Simulation summary

r2SCAN+rVV10 gives Pt$_2$IrSe$_6$ [#12] an ε″ (interband, 3 eV) of 13 and an ε″ (interband, 5 eV) of 5.1.
r2SCAN+rVV10 gives BaZnInBi$_2$ [#12] an ε″ (interband, 0.5 eV) of 12, an ε″ (interband, 0.75 eV) of 21, an ε″ (interband, 1 eV) of 26, an ε″ (interband, 1.25 eV) of 22, an ε″ (interband, 1.5 eV) of 21 and an ε″ (interband, 2 eV) of 18.
r²SCAN gives TaZnGa [#38] an ε″ (interband, 0.5 eV) of 45, an ε″ (interband, 0.75 eV) of 38, an ε″ (interband, 1 eV) of 38, an ε″ (interband, 1.25 eV) of 31, an ε″ (interband, 1.5 eV) of 26 and an ε″ (interband, 2 eV) of 23.
r²SCAN gives lead dioxide (PbO$_2$) [#62] an ε″ (interband, 0.5 eV) of 1.0, an ε″ (interband, 0.75 eV) of 1.8, an ε″ (interband, 1 eV) of 2.4, an ε″ (interband, 1.25 eV) of 2.8, an ε″ (interband, 1.5 eV) of 3.0 and an ε″ (interband, 2 eV) of 3.1.
r²SCAN predicts that TiNi2Al3 [P4/mmm] has an ε″ (interband, 3 eV) of 13 and an ε″ (interband, 5 eV) of 9.0.
r²SCAN predicts that Sr$_2$Zn$_3$Ga [#69] has an ε″ (interband, 3 eV) of 4.6 and an ε″ (interband, 5 eV) of 3.6.
r²SCAN gives Y$_2$AgIn$_8$ [#123] an ε″ (interband, 0.5 eV) of 107, an ε″ (interband, 0.75 eV) of 61, an ε″ (interband, 1 eV) of 45, an ε″ (interband, 1.25 eV) of 37, an ε″ (interband, 1.5 eV) of 35 and an ε″ (interband, 2 eV) of 24.
r²SCAN gives Zr$_2$Pt$_9$In [#123] an ε″ (interband, 3 eV) of 24 and an ε″ (interband, 5 eV) of 8.8.
r²SCAN gives SrScAl4 [F-43m] an ε″ (interband, 3 eV) of 16 and an ε″ (interband, 5 eV) of 5.9.
r²SCAN gives SrPdAgGa2 [P4/nmm] an ε″ (interband, 3 eV) of 4.8 and an ε″ (interband, 5 eV) of 6.4.
r²SCAN predicts that ZrCu$_4$Al$_2$ [#11] has an ε″ (interband, 0.5 eV) of 87, an ε″ (interband, 0.75 eV) of 57, an ε″ (interband, 1 eV) of 38, an ε″ (interband, 1.25 eV) of 29, an ε″ (interband, 1.5 eV) of 26 and an ε″ (interband, 2 eV) of 19.
r²SCAN gives Zr$_2$Ag$_2$Zn$_{15}$ [#166] an ε″ (interband, 0.5 eV) of 81, an ε″ (interband, 0.75 eV) of 59, an ε″ (interband, 1 eV) of 37, an ε″ (interband, 1.25 eV) of 30, an ε″ (interband, 1.5 eV) of 25 and an ε″ (interband, 2 eV) of 18.